First-principles data

Al2ZnPd5 (space group Cmmm, #65) by AM05 -> density of states within about 0.2 eV of the Fermi energy 0.193 states/eV per atom
In2Ag7 (space group P-3m1, #164) by MS0 -> calculated bandgap energy 0.0 eV
WO2 (space group Fm-3m) by WC -> density of states within about 0.2 eV of the Fermi energy 1.464 states/eV per atom, Fermi velocity averaged over the Fermi surface 2.038 10⁵ m/s
MgHg3S2Se2 (space group R3m) by HSE06 -> calculated minimum direct band gap 0.469 eV
YNaRbCsCl6 (space group F-43m, #216), -2.4% biaxial strain in the (001) plane by PBEsol -> density 3.136 g/cm³, average nearest-neighbor distance ⟨d_NN⟩ 2.800 Å, shortest center-to-vertex distance in the Rb coordination polyhedron 3.662 Å, d_max from Rb to its first coordination shell 3.727 Å, (001) out-of-plane strain 1.093 %
K2VBr6 (space group Fm-3m), no spin by PBEsol -> length of lattice vector a 10.14 Å, density 3.873 g/cm³, average nearest-neighbor distance ⟨d_NN⟩ 2.711 Å
ZrMoSeTe3 (space group P3m1, #156), +1.5% shear strain between [11-20] and [0001] by r2SCAN -> calculated bandgap energy 0.0 eV
TaRuPb2O6 (space group P4/mmm, #123), +1% biaxial strain in the (110) plane by r2SCAN -> density of states within about 0.2 eV of the Fermi energy 0.212 states/eV per atom, DOS spin polarization near E_F -94.69 %, max. atomic spin moment m_s 0.765 Bohr magnetons, E_strain 2.181 meV per atom, average of the two in-plane principal stresses (tension taken as positive) 2.833 GPa
PbMg6O8 (space group Fm-3m, #225) by MACE-MPA-0 (machine-learned potential) -> bulk modulus K 120 GPa
InAlTe3 (space group R3m, #160) by LDA -> enthalpy of formation -0.3 eV atom⁻¹
In2Al3AsP4 (space group R3m), -1.6% biaxial strain in the (0001) plane by PBEsol -> harmonic mean of the directional hole effective masses 0.256 mₑ, E_strain 5.873 meV per atom, average of the two in-plane principal stresses (tension taken as positive) -2.630 GPa
Co3RhO (space group Pm-3m, #221) by PBEsol -> enthalpy of formation -0.1 eV atom⁻¹
MgCdZnSe3 (space group P63mc) by SCAN+rVV10 -> atomic volume 25 A^3/atom
Ag3AuIn8 (space group Ibam) by PET-MAD-S 1.6 (machine-learned potential) -> bulk modulus K 55 GPa
Li6TiY2 (space group P6/mmm, #191) by MACE-MPA-0 (machine-learned potential) -> lowest optical phonon frequency at Γ (imaginary shown as negative) 14.16 cm⁻¹
PtNbTa (space group P4/nmm, #129) by PBEsol -> lowest optical phonon frequency at Γ (imaginary shown as negative) 77.63 cm⁻¹, R at 589 nm 54.24 %, real part of the complex refractive index at 589 nm 3.645, absorption index k at 589 nm 3.208, real part of the complex refractive index at 193 nm 1.262, absorption index k at 193 nm 2.794
Sn4Zn2Ba3 (space group C2/m, #12), +2% biaxial strain in the (001) plane by BEEF-vdW -> density of states within about 0.2 eV of the Fermi energy 0.278 states/eV per atom
YbLiTe2 (space group Imma, #74) by PBEsol -> bulk modulus K 45 GPa
PdK2Se2 (space group Cmc21, #36) by rev-vdW-DF2 (remark: doubtful: it includes the strain energy of another functional's geometry) -> enthalpy of formation -0.9 eV atom⁻¹
Hf4BC3 (space group Pm-3m, #221) by SevenNet-0 (machine-learned potential) -> lowest optical phonon frequency at Γ (imaginary shown as negative) 106.3 cm⁻¹
C26H12Te8 (space group P-1, #2) by HSE06+D3(BJ) -> calculated minimum direct band gap 1.891 eV
Pb4Se3Te, sheet by HSE06 (remark: doubtful) -> conduction-band effective mass 0.14 mₑ
HfCaNa2Te4 (space group P2/m, #10), -1% biaxial strain in the (010) plane by DD-PBE0 -> calculated bandgap energy 1.0 eV
SrSbO3 (space group C2/m, #12) by PBEsol -> atomic volume 14 A^3/atom